Calculated properties

Task: estimate the HSE06+SOC result for the AlAsSb (Sb content 12.5%)/SiGe (Ge content 96.875%) heterojunction (substrate: Ge(110)) (remark: this method failed a lab check: barrier for electrons).
Answer: electron barrier from the first layer into the second 0.068 eV

Task: estimate the r2SCAN+rVV10 result for Sn(100)/ZrN(001).
Answer: work of separation 1.60 J/m², work of adhesion (at most twice the metal's surface energy) 1.19 J/m², contact angle 0 degrees and spacing 2.75 Å

Q: What does r2SCAN+rVV10 give for a PdSi(011) [Pnma]/YZn(100) [Pm-3m] stack?
A: The work of separation is 3.08 J/m², the shortest distance across is 2.80 Å and the contact potential is 1.77 eV.

Q: What does r2SCAN+rVV10 give for a NbIr3(110) [Pm-3m]/BP(110) [F-43m] stack (remark: this method failed a lab check: work of separation)?
A: The work of separation is 4.23 J/m².

Q: What does r2SCAN+rVV10 with HSE06 band edges give for a film of MgAl2O4(110) [Fd-3m] on SiGe(110) [F-43m]?
A: The valence offset (film less substrate) is -4.65 eV and the conduction offset (film less substrate) is 1.61 eV.

Q: What does HSE06+SOC give for the AlAsSb (Sb content 43.75%)/GaAsSb (Sb content 37.5%) heterojunction (substrate: AlAs0.5625Sb0.4375(001))?
A: The electron barrier from the first layer into the second is -0.428 eV, the hole barrier from the first layer into the second is -0.486 eV, the calculated first layer's gap is 1.554 eV and the calculated second layer's gap is 0.639 eV.

Q: What does r2SCAN+rVV10 give for a Ba2Nb5O9(001) [P4/mmm]/Cu3NbSe4(100) [P-43m] stack?
A: The shortest distance across is 1.88 Å.

Q: What does HSE06 with r2SCAN's spin-orbit shift give for a vertical PtSeS/WSeS heterostructure of monolayers?
A: The calculated lower sheet's gap is 1.904 eV and the calculated upper sheet's gap is 2.111 eV.

Q: What does r²SCAN give for GaN covered by amorphous Nd0.7Ta0.3O1.8 (remark: a learned potential made the glass)?
A: The insulator density is 7.256 g/cm³ and the insulator's optical permittivity is 4.145.

Task: estimate the r²SCAN result for AuGa on β-Ga2O3(100).
Answer: interface energy 1.28 J/m²

Task: estimate the r2SCAN+rVV10 with HSE06 band edges result for a film of MgSiAs2(001) [I-42d] on Te(10-10) [P3121].
Answer: valence offset (film less substrate) -0.81 eV and conduction offset (film less substrate) 0.54 eV

Q: What does r²SCAN give for crystalline Ta3AlC4 on top of amorphous ZrO2 (remark: a learned potential made the glass; this method failed its lab check)?
A: The effective work function is 3.775 eV.